DFT results

r2SCAN+rVV10 with HSE06 band edges gives Fm-3m LiBr(100) on F-43m ZnSe(110) a valence offset (film less substrate) of -1.40 eV and a conduction offset (film less substrate) of 2.40 eV.
r2SCAN+rVV10 with HSE06 band edges predicts that the GaAs(110) [F-43m]/GdTaO$_{4}$(001) [P2/c] heterointerface (remark: 4f levels left out) has a valence offset (film less substrate) of 3.87 eV and a conduction offset (film less substrate) of -0.427 eV.
r2SCAN+rVV10 with HSE06 band edges predicts that the CaMoO$_{4}$(001) [I4$_{1}$/a]/ZnP$_{2}$(001) [P4$_{3}$2$_{1}$2] heterointerface has a valence offset (film less substrate) of -3.68 eV and a conduction offset (film less substrate) of -0.982 eV.
r2SCAN+rVV10 with HSE06 band edges predicts that the WS$_{2}$(0001) [P6$_{3}$/mmc]/SnS$_{2}$(0001) [P-3m1] heterointerface has a valence offset (film less substrate) of 1.82 eV and a conduction offset (film less substrate) of 1.04 eV.
r2SCAN+rVV10 with HSE06 band edges predicts that the ZrO$_{2}$(001) [P4$_{2}$/nmc]/MoTe$_{2}$(0001) [P6$_{3}$/mmc] heterointerface, lattice match 2 has a valence offset (film less substrate) of -3.69 eV and a conduction offset (film less substrate) of 0.790 eV.
r2SCAN+rVV10 with HSE06 band edges predicts that Fm-3m SrO(100) on C2/c Y2MoO6(010) has a valence offset (film less substrate) of 0.0174 eV and a conduction offset (film less substrate) of 1.46 eV.
r2SCAN+rVV10 with HSE06 band edges gives the SrF$_{2}$(111) [Fm-3m]/SrBr$_{2}$(110) [P4/n] heterointerface a valence offset (film less substrate) of -2.72 eV and a conduction offset (film less substrate) of 0.845 eV.
r2SCAN+rVV10 with HSE06 band edges gives the ZnO(11-20) [P6$_{3}$mc]/SrMnO$_{3}$(100) [Pm-3m] heterointerface a valence offset (film less substrate) of 0.0597 eV and a conduction offset (film less substrate) of 0.631 eV.
r2SCAN+rVV10 with HSE06 band edges gives the CaSO$_{4}$(100) [Cmcm]/CdS(10-10) [P6$_{3}$mc] heterointerface, lattice match 2 a valence offset (film less substrate) of -2.42 eV and a conduction offset (film less substrate) of 3.60 eV.
r2SCAN+rVV10 with HSE06 band edges gives the SnO(001) [P4/nmm]/SrSb$_{2}$O$_{6}$(10-12) [P-31m] heterointerface a valence offset (film less substrate) of 3.80 eV and a conduction offset (film less substrate) of -0.814 eV.
r2SCAN+rVV10 with HSE06 band edges gives the InVO$_{4}$(010) [Cmcm]/WS$_{2}$(0001) [P6$_{3}$/mmc] heterointerface a valence offset (film less substrate) of -4.08 eV and a conduction offset (film less substrate) of -0.939 eV.
r2SCAN+rVV10 with HSE06 band edges predicts that the LiCl(100) [Fm-3m]/RbLaSe$_{2}$(11-20) [R-3m] heterointerface has a valence offset (film less substrate) of -2.65 eV and a conduction offset (film less substrate) of 2.37 eV.
r2SCAN+rVV10 with HSE06 band edges gives the BaNiF$_{6}$(10-10) [R-3m]/ZnP$_{2}$(001) [P4$_{3}$2$_{1}$2] heterointerface a valence offset (film less substrate) of -2.52 eV and a conduction offset (film less substrate) of -0.665 eV.
r2SCAN+rVV10 with HSE06 band edges gives the NaBr(110) [Fm-3m]/TiCoSb(110) [F-43m] heterointerface, lattice match 2 a valence offset (film less substrate) of -3.85 eV and a conduction offset (film less substrate) of 0.0835 eV.
r2SCAN+rVV10 with HSE06 band edges gives Fd-3m MgAl2O4(100) on R-3m CuCrO2(1-102) a valence offset (film less substrate) of -1.51 eV and a conduction offset (film less substrate) of 2.50 eV.
r2SCAN+rVV10 with HSE06 band edges gives the NaF(100) [Fm-3m]/AlN(10-10) [P6$_{3}$mc] heterointerface a valence offset (film less substrate) of -4.68 eV and a conduction offset (film less substrate) of -1.49 eV.
r2SCAN+rVV10 with HSE06 band edges gives the LiF(100) [Fm-3m]/ZnCN$_{2}$(100) [I-42d] heterointerface a valence offset (film less substrate) of -3.78 eV and a conduction offset (film less substrate) of 3.14 eV.
r2SCAN+rVV10 with HSE06 band edges gives the SiO$_{2}$(001) [P4$_{1}$2$_{1}$2]/Sc$_{2}$O$_{3}$(100) [Ia-3] heterointerface, lattice match 2 a valence offset (film less substrate) of -0.107 eV and a conduction offset (film less substrate) of 1.76 eV.
r2SCAN+rVV10 with HSE06 band edges gives the Cs$_{2}$O(0001) [R-3m]/Bi$_{2}$S$_{3}$(100) [Pnma] heterointerface a valence offset (film less substrate) of 1.50 eV and a conduction offset (film less substrate) of 2.14 eV.
r2SCAN+rVV10 with HSE06 band edges predicts that the MoSe$_{2}$(0001) [P6$_{3}$/mmc]/TlInSe$_{2}$(110) [I4/mcm] heterointerface has a valence offset (film less substrate) of -0.714 eV and a conduction offset (film less substrate) of -0.261 eV.
r2SCAN+rVV10 with HSE06 band edges gives the PbF$_{2}$(111) [Fm-3m]/LaSeF(0001) [P6$_{3}$/mmc] heterointerface a valence offset (film less substrate) of -2.08 eV and a conduction offset (film less substrate) of 0.904 eV.
r2SCAN+rVV10 with HSE06 band edges gives the CaS(100) [Fm-3m]/RbYS$_{2}$(0001) [R-3m] heterointerface a valence offset (film less substrate) of -3.02 eV and a conduction offset (film less substrate) of -2.85 eV.
r2SCAN+rVV10 with HSE06 band edges predicts that the SiC$_{2}$N$_{4}$(110) [Pn-3m]/CuInS$_{2}$(110) [I-42d] heterointerface has a valence offset (film less substrate) of -2.43 eV and a conduction offset (film less substrate) of 1.95 eV.
r2SCAN+rVV10 with HSE06 band edges predicts that the NaBiO$_{3}$(0001) [R-3]/Al$_{2}$O$_{3}$(0001) [R-3c] heterointerface has a valence offset (film less substrate) of -1.44 eV and a conduction offset (film less substrate) of -7.00 eV.